Compound	System	Method	Result
aqueous [TiO(C2H5NO2)2(H2O)3]²⁺	distorted octahedral, singlet, ligand bound by 2 carboxyl O, protonated at amine N ×2; ligand, in any protonation state: glycinate	ωB97M-V/SMD//B3LYP-D4 with no outer waters	intrinsic atomic orbital charge on Ti 1.42 e; mean intrinsic atomic orbital charge per glycinate ligand 0.34 e; intrinsic atomic orbital charge on the oxo ligand -0.61 e; mean intrinsic atomic orbital charge per water ligand 0.17 e; intrinsic atomic orbital charge on the most positive H 0.453 e
[Ti(C$_{7}$H$_{4}$O$_{3}$)(OH)$_{4}$]²⁻ dissolved in water	octahedral, singlet, ligand bound by 1 carboxyl O and 1 phenolic O; ligand, in any protonation state: salicylate	ωB97M-V/SMD//B3LYP-D4 with no outer waters	intrinsic atomic orbital charge on Ti 1.47 e; intrinsic atomic orbital charge on the salicylate ligand -1.34 e; mean intrinsic atomic orbital charge per hydroxide ligand -0.53 e; intrinsic atomic orbital charge on the most positive H 0.382 e